At the r2SCAN+DMFT at 600 K with no U on the anions, paramagnetic level, Sc4TiN5 (space group I4/m) (double counting: following, bands: r2scan, kelvin: 600, wavelength: 5000) shows an energy of the lowest plasmon by DMFT, for the best-conducting or the mean polarisation of 1.49 eV.
According to r2SCAN+DMFT at 600 K with no U on the anions, paramagnetic, Ti2LiO4 spinel has an energy of the lowest plasmon by DMFT, for the best-conducting or the mean polarisation of 1.46 eV.
According to r2SCAN+DMFT at 600 K with no U on the anions, paramagnetic, MoLi5O5 (space group C2/m, monoclinic) has an energy of the lowest plasmon by DMFT, for the best-conducting or the mean polarisation of 1.13 eV.
At the r2SCAN+DMFT at 600 K with no U on the anions, paramagnetic level, TiOF (space group P4/mmm, tetragonal) shows an energy of the lowest plasmon by DMFT, for the best-conducting or the mean polarisation of 2.79 eV.
At the r2SCAN+DMFT at 600 K with no U on the anions, paramagnetic level, NiSrO3 (space group Pm-3m, cubic) shows an energy of the lowest plasmon by DMFT, for the best-conducting or the mean polarisation of 4.67 eV.